Simulation summary

[PBE+D3(BJ)] calcium magnesium cadmium chloride CaMgCd2Cl8 (P2/m, no. 10), +1.12% shear strain between [010] and [100]: average nearest-neighbor distance = 2.604 angstrom, shortest Cd nearest-neighbour distance = 2.642 angstrom, distance from Cd to its farthest first-shell neighbor = 2.677 angstrom
[PBEsol] Pr2AuO4 (I4/mmm), on the lattice of La2AuO4: average nearest-neighbor distance = 2.250 angstrom, mean bond length between the Pr site and its 4 nearest neighbours = 2.385 angstrom
[PBEsol] WS2 (tungsten disulfide), sheet, -1% biaxial strain in its plane: average nearest-neighbor distance = 2.393 angstrom, out-of-plane distance between the outermost atoms = 3.159 angstrom, shortest W nearest-neighbour distance = 2.393 angstrom, distance from W to its farthest first-shell neighbor = 2.393 angstrom
[PBE] Sr3BAsO3 (P63/mmc, no. 194), on the lattice of Ba3BAsO3: average nearest-neighbor distance = 2.152 angstrom, average distance from the Sr site to its first coordination shell = 2.721 angstrom
[PBEsol] Sc3Si6N11 (P4bm, no. 100), on the lattice of Y3Si6N11: average nearest-neighbor distance = 1.796 angstrom, average distance from the Sc site to its first coordination shell = 2.369 angstrom
[LDA] iridium gold gallium silicide Ir2Au2Ga3Si3 (Pm, no. 6), on the lattice of Ir2Au2Ga3Al3: average nearest-neighbor distance = 2.469 angstrom, average distance from the Si site to its first coordination shell = 2.780 angstrom
[PBE] Pt6InAs (P4/mmm), on the lattice of Pt6InSb: average nearest-neighbor distance = 2.851 angstrom, mean bond length between the As site and its 12 nearest neighbours = 2.854 angstrom
[PBEsol] MnCd2ZnO4 (P3m1), on the lattice of MgCd2ZnO4: average nearest-neighbor distance = 2.036 angstrom, mean bond length between the Mn site and its 4 nearest neighbours = 2.009 angstrom
[PBE] HfWO4 (P21), +3% biaxial strain in the (001) plane, other dimensions held: average nearest-neighbor distance = 2.097 angstrom, shortest Hf nearest-neighbour distance = 2.093 angstrom, distance from Hf to its farthest first-shell neighbor = 2.240 angstrom
[PBE+D3(BJ)] HfCl4 (hafnium tetrachloride) (P2/c, no. 13), +6.75% shear strain between [010] and [001]: average nearest-neighbor distance = 2.384 angstrom, shortest Cl nearest-neighbour distance = 2.316 angstrom, distance from Cl to its farthest first-shell neighbor = 2.666 angstrom
[PBE+D3(BJ)] nickel niobium sulfide NiNb2S5 (Cmcm, no. 63), -2.25% biaxial strain in the (010) plane, other dimensions held: average nearest-neighbor distance = 2.322 angstrom, shortest Nb nearest-neighbour distance = 2.432 angstrom, distance from Nb to its farthest first-shell neighbor = 2.713 angstrom
[r2SCAN] Pt-Hg compound PtHg2 (P4/mmm, no. 123), +3% uniaxial strain along [110], other dimensions held: average nearest-neighbor distance = 2.844 angstrom, shortest Pt nearest-neighbour distance = 2.844 angstrom, distance from Pt to its farthest first-shell neighbor = 2.956 angstrom
[PBEsol] ordered SnS0.5Se0.5, sheet: average nearest-neighbor distance = 2.626 angstrom, out-of-plane distance between the outermost atoms = 2.760 angstrom, a = 4.126 angstrom, lattice parameter b = 4.224 angstrom, mean bond length between the Sn site and its 3 nearest neighbours = 2.752 angstrom
[r2SCAN] AlIn2GaAs4 (P-42m), +1.6% uniaxial strain along [001], other dimensions held: average nearest-neighbor distance = 2.527 angstrom, shortest Al nearest-neighbour distance = 2.490 angstrom, distance from Al to its farthest first-shell neighbor = 2.490 angstrom
[r2SCAN] SnZnCu2S3Se (P1, no. 1), +3.6% uniaxial strain along [010], other dimensions held: average nearest-neighbor distance = 2.365 angstrom, shortest Zn nearest-neighbour distance = 2.367 angstrom, distance from Zn to its farthest first-shell neighbor = 2.474 angstrom
[r2SCAN] Sb4PAs3 (Pmm2), on the lattice of In4PAs3: average nearest-neighbor distance = 2.653 angstrom, mean bond length between the Sb site and its 4 nearest neighbours = 2.736 angstrom
[r2SCAN] cadmium manganese telluride Cd3MnTe4 (Pmm2, no. 25), +4.5% biaxial strain in the (001) plane, other dimensions held: average nearest-neighbor distance = 2.872 angstrom, shortest Te nearest-neighbour distance = 2.825 angstrom, distance from Te to its farthest first-shell neighbor = 2.930 angstrom
[PBEsol] Mo3Ru6Co (P3m1), -2.25% biaxial strain in the (0001) plane, other dimensions held: average nearest-neighbor distance = 2.589 angstrom, shortest Co nearest-neighbour distance = 2.491 angstrom, distance from Co to its farthest first-shell neighbor = 2.648 angstrom
[r2SCAN] Na-Pb compound NaPb5 (P-421m, no. 113), on the lattice of NaSn5: average nearest-neighbor distance = 3.222 angstrom, average distance from the Pb site to its first coordination shell = 3.328 angstrom
[PBE+D3(BJ)] Bi2Sb2SeTe5 (R3m), -2.25% biaxial strain in the (0001) plane, other dimensions held: average nearest-neighbor distance = 3.010 angstrom, shortest Se nearest-neighbour distance = 2.977 angstrom, distance from Se to its farthest first-shell neighbor = 3.041 angstrom
[PBE] AgAuCu2Sn4 (P3m1), on the lattice of CoAuCu2Sn4: average nearest-neighbor distance = 2.624 angstrom, mean bond length between the Ag site and its 8 nearest neighbours = 2.792 angstrom
[r2SCAN] clinoenstatite (MgSiO3) (P21/c), +1.6% biaxial strain in the (010) plane, other dimensions held: average nearest-neighbor distance = 1.700 angstrom, shortest O nearest-neighbour distance = 1.594 angstrom, distance from O to its farthest first-shell neighbor = 1.682 angstrom
[PBE+D3(BJ)] 1T-HfS2 (P-3m1), -3.6% biaxial strain in the (0001) plane, other dimensions held: average nearest-neighbor distance = 2.507 angstrom, shortest Hf nearest-neighbour distance = 2.507 angstrom, distance from Hf to its farthest first-shell neighbor = 2.507 angstrom
[rev-vdW-DF2] GeBi2Sb2Te7 (P3m1, no. 156), +0.75% shear strain between [1-100] and [0001]: average nearest-neighbor distance = 3.050 angstrom, shortest Ge nearest-neighbour distance = 2.999 angstrom, distance from Ge to its farthest first-shell neighbor = 3.018 angstrom